Relaxed structures from a DFT study of F on Se's site in MgZn3Se4 (P-43m)

They can include metastable forms and reference structures, such as a clean host or a free molecule. Learned potentials proposed many of the starting structures, and made any amorphous part.

A periodic cell (FMg6Se23Zn18, charge -1), relaxed in HSE06 with forces of up to 0.12 eV/Å left:
48
Lattice="-5.7376 -5.7376 5.7376 -5.7376 5.7376 5.7376 -5.7376 0 -11.4751" pbc="T T T"
Se -7.203 -1.466 -9.988
Zn -8.675 -0.153 -8.494
Se -7.295 1.413 -7.146
Se -9.948 -1.676 -7.026
Mg -11.441 -0.072 -5.761
Mg -5.674 -0.069 -5.838
Zn -8.629 2.894 -5.704
Mg -11.458 -5.52 -5.505
Zn -8.469 -3.52 -5.223
Se -7.14 -1.512 -4.335
Se -10.016 1.444 -4.282
F -11.245 -4.169 -4.241
Zn -8.558 -0.054 -2.968
Zn -2.821 -0.013 -2.89
Zn -5.702 2.816 -2.917
Zn -11.412 2.919 -2.853
Zn -11.743 -2.846 -2.835
Zn -14.379 0.066 -2.808
Se -9.872 4.436 -1.695
Se -9.976 -1.603 -1.618
Se -4.221 -1.452 -1.457
Se -7.201 1.435 -1.511
Se -12.848 1.459 -1.498
Se -15.799 -1.352 -1.344
Zn -8.556 -2.933 -0.065
Mg -11.38 -0.081 -0.114
Zn -8.624 2.954 -0.147
Mg -5.723 0.015 0.006
Se -9.969 -4.322 1.414
Se -12.836 -1.512 1.402
Se -7.206 -1.48 1.439
Se -9.977 1.491 1.373
Se -7.179 4.249 1.433
Se -4.266 1.445 1.544
Zn -14.21 0.456 2.265
Zn -8.602 0.02 2.814
Zn -5.728 -2.827 2.925
Zn -11.419 2.897 2.861
Zn -5.716 2.917 2.924
Se -9.995 -1.485 4.231
Se -12.87 1.449 4.215
Se -7.206 -4.28 4.275
Se -7.185 1.447 4.271
Zn -8.628 -2.902 5.74
Mg -11.449 -0.006 5.711
Zn -8.574 2.858 5.756
Se -7.316 -1.4 7.194
Se -10.032 1.492 7.211

A periodic cell (FMg6Se23Zn18, net moment 1 μB), relaxed in HSE06 with forces of up to 0.14 eV/Å left:
48
Lattice="-5.7376 -5.7376 5.7376 -5.7376 5.7376 5.7376 -5.7376 0 -11.4751" pbc="T T T"
Se -7.127 -1.326 -10.035
Zn -8.629 -0.024 -8.572
Se -7.292 1.45 -7.132
Zn -8.569 -2.916 -5.835
Zn -8.702 2.895 -5.758
Mg -5.795 0.005 -5.695
Mg -11.219 -5.341 -5.446
F -9.6 -4.451 -4.993
Se -7.266 -1.534 -4.272
Se -10.03 1.465 -4.257
Zn -11.579 -3.091 -3.032
Zn -8.661 -0.043 -2.858
Zn -5.736 2.842 -2.874
Zn -11.503 2.902 -2.933
Zn -2.827 0.004 -2.811
Se -10.078 -1.577 -1.561
Se -7.206 -4.24 -1.457
Se -4.287 -1.449 -1.453
Se -12.897 1.456 -1.529
Se -7.236 1.454 -1.481
Se -10.045 4.286 -1.455
Se -15.842 -1.35 -1.365
Mg -11.439 -0.023 -0.071
Zn -8.681 -2.848 -0.003
Mg -5.753 0.027 0.026
Zn -8.6 2.868 0.014
Se -12.924 -1.483 1.422
Se -10.014 1.455 1.449
Se -10.001 -4.301 1.491
Se -7.244 -1.463 1.459
Se -4.296 1.485 1.514
Se -7.199 4.293 1.469
Zn -11.454 2.875 2.849
Zn -5.799 -2.87 2.882
Zn -8.615 0.009 2.889
Zn -5.734 2.924 2.927
Zn -14.1 -0.223 3.082
Se -10.043 -1.463 4.271
Se -4.317 -1.492 4.306
Se -7.217 1.49 4.287
Se -7.172 -4.276 4.352
Zn -8.632 -2.866 5.748
Mg -11.446 0.04 5.771
Mg -5.781 -0.001 5.769
Zn -8.557 2.946 5.765
Se -7.275 -1.447 7.216
Se -9.998 1.537 7.218
Zn -8.669 -0.005 8.632

A periodic cell (FMg6Se23Zn18, charge +1), relaxed in DD-RSH-CAM with forces of up to 0.24 eV/Å left:
48
Lattice="-5.7376 -5.7376 5.7376 -5.7376 5.7376 5.7376 -5.7376 0 -11.4751" pbc="T T T"
Se -7.18 -1.423 -10.028
Se -7.226 1.416 -7.208
Zn -8.325 -2.591 -6.077
Zn -8.653 2.867 -5.799
Mg -5.723 0.031 -5.718
Mg -11.416 -5.494 -5.499
F -10.729 -4.274 -4.27
Se -7.188 -1.483 -4.278
Se -10.005 1.441 -4.313
Zn -11.568 -2.953 -2.949
Zn -8.631 -0.01 -2.884
Zn -11.476 2.843 -2.949
Zn -5.711 2.822 -2.884
Zn -2.836 -0.035 -2.84
Se -10.034 -1.575 -1.579
Se -7.186 -4.266 -1.487
Se -4.299 -1.469 -1.467
Se -12.902 1.402 -1.501
Se -7.207 1.436 -1.486
Se -10.058 4.239 -1.45
Se -15.821 -1.332 -1.338
Mg -11.409 -0.056 -0.062
Zn -8.633 -2.881 -0.012
Mg -5.737 0.008 0.003
Zn -8.582 2.836 0.013
Se -12.902 -1.503 1.39
Se -7.207 -1.478 1.424
Se -9.991 1.404 1.421
Se -7.181 4.281 1.444
Se -9.976 -4.305 1.473
Se -4.313 1.503 1.471
Zn -5.785 -2.925 2.827
Zn -2.917 0.001 2.82
Zn -11.411 2.824 2.823
Zn -8.585 -0.023 2.867
Zn -5.731 2.934 2.926
Zn -14.042 -0.333 3.143
Se -4.35 -1.457 4.248
Se -7.185 -4.296 4.308
Se -10.039 -1.459 4.252
Se -7.196 1.465 4.265
Zn -8.64 -2.877 5.7
Mg -11.447 0.013 5.743
Mg -5.777 0.007 5.747
Zn -8.582 2.892 5.715
Se -7.233 -1.474 7.178
Se -9.993 1.474 7.181
Zn -8.665 -0.038 8.597

A periodic cell (FMg6Se23Zn18, net moment 1 μB), relaxed in DD-RSH-CAM with forces of up to 0.25 eV/Å left:
48
Lattice="-5.7376 -5.7376 5.7376 -5.7376 5.7376 5.7376 -5.7376 0 -11.4751" pbc="T T T"
Se -7.126 -1.413 -10.014
Se -7.19 1.411 -7.195
Zn -8.378 -2.676 -5.952
Zn -8.584 2.879 -5.76
Mg -11.489 0.009 -5.706
Mg -5.668 -0.009 -5.735
Mg -11.223 -5.474 -5.368
F -10.87 -3.919 -4.401
Se -7.164 -1.472 -4.262
Se -9.994 1.459 -4.289
Zn -11.609 -2.837 -2.895
Zn -8.612 -0.001 -2.875
Zn -5.678 2.806 -2.869
Zn -11.45 2.868 -2.871
Zn -2.789 -0.03 -2.817
Se -10.006 -1.544 -1.536
Se -4.27 -1.476 -1.459
Se -12.912 1.402 -1.469
Se -7.177 1.42 -1.461
Se -9.98 4.258 -1.472
Se -15.798 -1.365 -1.323
Zn -8.574 -2.932 -0.043
Mg -11.422 -0.069 -0.015
Mg -5.715 -0.014 0.026
Zn -8.571 2.859 -0.003
Se -12.848 -1.545 1.439
Se -7.199 -1.494 1.444
Se -9.987 1.427 1.439
Se -9.936 -4.329 1.477
Se -4.279 1.477 1.491
Se -7.155 4.27 1.462
Zn -14.441 -0.028 2.625
Zn -2.875 -0.021 2.848
Zn -5.791 -2.935 2.876
Zn -8.592 -0.024 2.869
Zn -11.446 2.798 2.885
Zn -5.705 2.922 2.937
Se -12.984 1.389 4.181
Se -10.002 -1.48 4.281
Se -4.322 -1.476 4.28
Se -7.187 1.46 4.278
Se -7.115 -4.357 4.376
Zn -8.584 -2.908 5.716
Mg -11.487 0.009 5.695
Zn -8.558 2.9 5.748
Se -7.278 -1.405 7.195
Se -10.027 1.481 7.171
Zn -8.707 0.001 8.622

A periodic cell (FMg6Se23Zn18, charge -1), relaxed in DD-RSH-CAM with forces of up to 0.12 eV/Å left:
48
Lattice="-5.7376 -5.7376 5.7376 -5.7376 5.7376 5.7376 -5.7376 0 -11.4751" pbc="T T T"
Se -7.198 -1.456 -9.996
Zn -8.674 -0.158 -8.485
Se -7.284 1.406 -7.142
Se -9.942 -1.681 -6.996
Mg -11.439 -0.073 -5.753
Mg -5.671 -0.061 -5.838
Zn -8.62 2.903 -5.706
Mg -11.469 -5.514 -5.501
Zn -8.522 -3.483 -5.237
Se -7.134 -1.504 -4.354
F -11.271 -4.189 -4.251
Se -10.013 1.441 -4.293
Zn -8.552 -0.058 -2.971
Zn -11.719 -2.882 -2.872
Zn -2.826 -0.017 -2.892
Zn -5.705 2.823 -2.917
Zn -11.411 2.919 -2.858
Zn -14.367 0.075 -2.801
Se -9.87 4.461 -1.708
Se -9.981 -1.608 -1.626
Se -7.192 1.432 -1.503
Se -12.833 1.462 -1.479
Se -4.232 -1.451 -1.447
Se -15.807 -1.332 -1.33
Zn -8.622 2.963 -0.154
Zn -8.551 -2.932 -0.067
Mg -11.376 -0.087 -0.119
Mg -5.723 0.015 0.009
Se -9.973 -4.325 1.406
Se -12.831 -1.492 1.4
Se -7.192 -1.477 1.436
Se -9.984 1.487 1.356
Se -7.169 4.254 1.43
Se -4.271 1.433 1.543
Zn -14.269 0.44 2.301
Zn -8.603 0.024 2.811
Zn -5.721 -2.829 2.929
Zn -11.423 2.894 2.855
Zn -5.711 2.919 2.934
Se -9.995 -1.478 4.241
Se -12.863 1.439 4.219
Se -7.199 -4.292 4.276
Se -7.177 1.437 4.282
Zn -8.622 -2.908 5.743
Mg -11.449 -0.01 5.709
Zn -8.574 2.855 5.76
Se -7.306 -1.394 7.19
Se -10.039 1.477 7.206

A periodic cell (FMg6Se23Zn18, net moment 1 μB), relaxed in DD-RSH-CAM with forces of up to 0.27 eV/Å left:
48
Lattice="-5.7376 -5.7376 5.7376 -5.7376 5.7376 5.7376 -5.7376 0 -11.4751" pbc="T T T"
Se -7.116 -1.314 -10.043
Zn -8.627 -0.024 -8.57
Se -7.279 1.448 -7.127
Zn -8.581 -2.93 -5.821
Zn -8.701 2.897 -5.759
Mg -5.795 0.004 -5.696
Mg -11.212 -5.344 -5.443
F -9.608 -4.463 -4.999
Se -7.261 -1.529 -4.28
Se -4.269 1.425 -4.255
Se -10.036 1.457 -4.265
Zn -11.564 -3.102 -3.039
Zn -8.662 -0.044 -2.859
Zn -5.737 2.843 -2.878
Zn -11.503 2.903 -2.932
Zn -2.823 0.005 -2.807
Se -10.092 -1.574 -1.56
Se -7.2 -4.244 -1.45
Se -7.23 1.446 -1.475
Se -12.892 1.452 -1.518
Se -10.053 4.298 -1.452
Se -4.294 -1.442 -1.445
Se -15.85 -1.341 -1.356
Mg -11.443 -0.025 -0.073
Zn -8.683 -2.849 -0.005
Mg -5.753 0.027 0.026
Zn -8.604 2.869 0.012
Se -12.922 -1.47 1.415
Se -7.238 -1.456 1.449
Se -10.023 1.444 1.44
Se -4.303 1.478 1.509
Se -7.192 4.3 1.459
Zn -11.453 2.875 2.848
Zn -5.799 -2.87 2.883
Zn -8.615 0.009 2.89
Zn -5.734 2.927 2.929
Zn -14.124 -0.198 3.06
Se -10.052 -1.456 4.279
Se -4.321 -1.49 4.319
Se -7.209 1.481 4.296
Se -7.157 -4.285 4.365
Zn -8.629 -2.867 5.75
Mg -11.446 0.043 5.771
Mg -5.78 -0.003 5.771
Zn -8.553 2.95 5.767
Se -7.261 -1.444 7.217
Se -10.002 1.532 7.211
Zn -8.667 -0.004 8.635

A periodic cell (FMg6Se23Zn18, net moment 1 μB), relaxed in DD-RSH-CAM with forces of up to 0.12 eV/Å left:
48
Lattice="-5.7376 -5.7376 5.7376 -5.7376 5.7376 5.7376 -5.7376 0 -11.4751" pbc="T T T"
Se -7.122 -1.363 -10.083
Se -9.989 -1.491 -7.199
Se -7.265 1.441 -7.139
Zn -8.68 2.895 -5.762
Zn -8.704 -3.106 -5.744
Mg -5.773 -0.013 -5.71
Mg -11.242 -5.379 -5.472
Se -7.246 -1.548 -4.338
Se -10.006 1.449 -4.288
F -10.871 -4.409 -3.932
Zn -11.601 -2.923 -2.852
Zn -14.335 -0.006 -2.872
Zn -8.586 -0.046 -2.921
Zn -5.723 2.848 -2.882
Zn -11.493 2.893 -2.949
Zn -2.814 0 -2.828
Se -7.173 -4.246 -1.472
Se -10.015 -1.55 -1.546
Se -4.272 -1.455 -1.463
Se -12.863 1.443 -1.529
Se -7.207 1.444 -1.487
Se -10.034 4.291 -1.476
Se -15.795 -1.317 -1.37
Mg -11.419 -0.015 -0.079
Zn -8.624 -2.876 0.007
Mg -5.722 0.025 0.007
Zn -8.591 2.871 -0.01
Se -12.905 -1.464 1.4
Se -7.194 -1.465 1.438
Se -9.996 1.447 1.432
Se -7.175 4.292 1.449
Se -9.997 -4.307 1.47
Se -4.277 1.497 1.483
Zn -2.862 -0.032 2.849
Zn -11.45 2.896 2.813
Zn -5.725 -2.867 2.866
Zn -8.579 0.001 2.863
Zn -5.707 2.936 2.922
Zn -14.131 -0.177 3.033
Se -7.132 -4.285 4.317
Se -10.018 -1.455 4.257
Se -7.177 1.471 4.269
Zn -8.603 -2.883 5.706
Mg -11.431 0.025 5.75
Mg -5.714 -0.019 5.71
Zn -8.545 2.917 5.734
Se -7.198 -1.469 7.173
Se -9.971 1.493 7.183

A periodic cell (FMg6Se23Zn18, atomic moments summing to 0.5 μB), relaxed in r2SCAN:
48
Lattice="-5.7376 -5.7376 5.7376 -5.7376 5.7376 5.7376 -5.7376 0 -11.4751" pbc="T T T"
Se -7.125 -1.376 -10.076
Se -7.278 1.447 -7.144
Zn -8.724 -3.09 -5.769
Zn -8.683 2.896 -5.768
Mg -5.771 -0.01 -5.705
Mg -11.239 -5.376 -5.482
Se -7.251 -1.559 -4.327
Se -9.992 1.453 -4.294
F -10.867 -4.41 -3.904
Zn -11.493 2.875 -2.961
Zn -8.584 -0.05 -2.928
Zn -5.718 2.848 -2.878
Zn -11.624 -2.902 -2.825
Zn -2.82 0.003 -2.822
Se -10.006 -1.556 -1.552
Se -7.187 -4.247 -1.479
Se -4.263 -1.463 -1.469
Se -12.877 1.454 -1.542
Se -7.215 1.454 -1.498
Se -10.034 4.265 -1.474
Se -15.783 -1.325 -1.386
Mg -11.422 -0.01 -0.079
Zn -8.624 -2.873 0.008
Mg -5.721 0.029 0.011
Zn -8.588 2.866 0
Se -12.908 -1.481 1.406
Se -7.206 -1.471 1.444
Se -9.988 1.456 1.446
Se -9.986 -4.293 1.48
Se -4.267 1.512 1.49
Se -7.185 4.291 1.461
Zn -2.859 -0.029 2.836
Zn -11.449 2.897 2.815
Zn -5.732 -2.87 2.857
Zn -8.582 -0.003 2.865
Zn -5.708 2.939 2.918
Zn -14.087 -0.247 3.09
Se -4.256 -1.483 4.237
Se -7.143 -4.271 4.309
Se -10.004 -1.462 4.252
Se -7.186 1.483 4.257
Zn -8.602 -2.88 5.708
Mg -5.717 -0.019 5.705
Zn -8.539 2.919 5.732
Mg -11.428 0.026 5.753
Se -7.21 -1.474 7.181
Se -9.96 1.508 7.187
Zn -8.6 0 8.596
